Computed values

Calculations on As2 Pt1 Ti6 (space group P-62m) with DFT (r2SCAN) yield an electronic density of states at the Fermi level N(EF) of 0.73 per eV per atom.
Calculations on ZnSnBr4 (space group C2/c) with r2SCAN+rVV10 yield a convex hull distance ΔE_hull of 63 meV per atom, an atomisation energy per atom of 2.70 eV/atom, a mass per unit volume of 4.40 g/cm^3 and a ΔEf with SOC of -0.851 eV/atom.
With DFT (r2SCAN), we obtain for Ba4 La1 O12 Ta3 (space group Im-3m) an average atomic basin volume of barium from Bader analysis of 22.9 Å^3, an average atomic basin volume of lanthanum from Bader analysis of 16.4 Å^3, an average atomic basin volume of tantalum from Bader analysis of 9.9 Å^3 and an average atomic basin volume of oxygen from Bader analysis of 13.6 Å^3.
Calculations on La2 Pt1 Sr1 (space group R-3m) with DFT (r2SCAN) yield a magnetization M of 0.12 Bohr magnetons per atom.
With r2SCAN+rVV10, we obtain for Ge2 O7 S1 (space group Pmn21) an electron occupation of the 2p subshell per oxygen atom of 4.9 and an oxygen 2p band centre (filled states only, valence band top at zero) of -2.52 eV.
With DFT (r2SCAN), we obtain for Mo3 Nb4 W4 (space group C2/m) a density of states at the Fermi energy including spin-orbit interaction of 0.44 per eV per atom.
With DFT (r2SCAN), we obtain for Al1 Mn1 Pd1 Ru1 (space group F-43m) a reflectance at 450 nm of 49 %, a reflectance at 550 nm of 50 %, a reflectance at 633 nm of 48 % and a reflectance at 650 nm of 48 %.
Calculations on Al1 Ba2 Mo1 O6 (space group C2/m) with r2SCAN+U yield a mh* at 5° from [101] of 4.9 m_e, a b-axis hole mass mh,b of 13 m_e and a mh* at 5° from [10−1] of 42 m_e.